First-principles data

| crystal | symmetry | case | theory | result |
|---|---|---|---|---|
| Ba2Ag2NiO2Se2 | I4/mmm | neutral V_Se, in the selenium-rich limit | r²SCAN | unrelaxed formation energy 2.74 eV; change of net moment 0.0 μB |
| Ag6AuSn2 | C2/c | neutral Ag vacancy, site 8f at 0.04 0.13 0.46, Ag-rich | r²SCAN | unrelaxed formation energy 0.48 eV; change of net moment 0.0 μB |
| Heusler LaCu2In | - | neutral V_Cu, in the copper-rich limit | r²SCAN | unrelaxed formation energy 0.10 eV; change of net moment 0.0 μB |
| tetragonal Ba2YCu3O6 | P4/mmm | neutral V_Cu, Wyckoff site 2h, x = 0.5, y = 0.5, z = 0.14, copper-rich growth | r²SCAN | unrelaxed formation energy 2.55 eV; change of net moment 0.9 μB |
| Sc2Rh5SiB2 | P4/mbm | neutral B vacancy, B-rich | r²SCAN | unrelaxed formation energy 1.26 eV; change of net moment 0.0 μB |
| ZrTi2O | Cmmm | neutral V_O, in the oxygen-rich limit | r²SCAN | unrelaxed formation energy 6.43 eV; change of net moment 0.0 μB |
| BaYMn2O5 | P4/nmm | neutral V_O, Wyckoff position 8j (0.01, 0.01, 0.68), O-rich limit | r²SCAN+U | unrelaxed formation energy 5.17 eV; change of net moment 0.4 μB |
| LaNi2Si2 | I4/mmm | neutral V_Ni, in the nickel-rich limit | r²SCAN | unrelaxed formation energy 1.71 eV; change of net moment 0.0 μB |
| orthorhombic ZnSiN2 | Pna21 | neutral V_Si, in the silicon-rich limit | r²SCAN | unrelaxed formation energy 12.26 eV; change of net moment 0.0 μB |
| Ca3Fe2O7 | Cmc21 | neutral V_Fe, in the iron-rich limit | r²SCAN+U | unrelaxed formation energy 8.49 eV; change of net moment -6 μB |
| Pt5InSi | P4/mmm | neutral V_Pt, under Pt-rich growth conditions, 1a site at x = 0, y = 0, z = 0 | r²SCAN | unrelaxed formation energy 0.73 eV; change of net moment 0.0 μB |
| Ba6Au3In | P21/m | neutral V_Ba, Wyckoff position 2e at (0.03, 0.25, 0.39), Ba-rich limit | r²SCAN | unrelaxed formation energy 1.76 eV |
| Cu2HgSnTe3S | Cm | neutral V_Hg, in the mercury-rich limit | r²SCAN+rVV10 | unrelaxed formation energy 1.20 eV; change of net moment 0.0 μB |
| ordered Ga0.5Al0.5As0.5P0.5 | R3m | neutral V_Ga, in the gallium-rich limit | r²SCAN | unrelaxed formation energy 4.88 eV |
| CeMg2Si2-type BaPd2As2 | - | neutral V_Pd, in the palladium-rich limit | r²SCAN | unrelaxed formation energy 0.94 eV; change of net moment 0.0 μB |
| EuPdCd | Pnma | neutral V_Cd, in the cadmium-rich limit | r²SCAN | unrelaxed formation energy 1.58 eV; change of net moment -0.1 μB |